According to r2SCAN+rVV10, one triplet O2 molecule in densified SiO2 glass (static geometry at the minimum-energy site of one simulation cell, centre 2.79 Å from the closest atom of the guest-free glass, closest contact O···O = 2.75 Å) (remark: the glass is a bond-switching model; the search can miss sites where the gas takes an electron or reacts) has a harmonic vibrational frequency of the guest's highest mode with the glass atoms frozen of 1630 cm⁻¹, a harmonic vibrational frequency of the guest's 2nd highest mode with the glass atoms frozen of 170 cm⁻¹, a 3rd highest guest harmonic frequency in the frozen-host approximation of 110 cm⁻¹, a guest harm. vib. freq. (4th highest, glass fixed) of 90 cm⁻¹, a guest harm. vib. freq. (5th highest, glass fixed) of 90 cm⁻¹ and a guest harm. vib. freq. (6th highest, glass fixed) of 50 cm⁻¹.